We ran PET-MAD-S 1.6 (machine-learned potential) on ordered Hf0.8Zr0.2N (Immm) and found that its volume is 11.7 Å³/atom.
When the Sr_Ba defect in 2H-barium cobaltate (P63/mmc) (16.7% Sr substitution) is calculated with r2SCAN, the spin polarisation near the Fermi level is -93.08 %, the net spin moment of the cell is 6.001 μB and the largest spin moment on one atom is 0.795 μB.
When Mg3ZnO4 (Pm-3m) is calculated with MACE-MPA-0+D3(BJ) (machine-learned potential), the highest zone-centre vibration of the computed cell is 501.7 cm⁻¹ and the energy of mixing from MgO and ZnO in the Fm-3m structure is -5.294 meV/atom.
We ran PBE on the N_C defect in Hf2CH (R-3m) (site fraction 1/7) and found that its density of states within about 0.4 eV of the Fermi level is 0.437 states/eV per atom.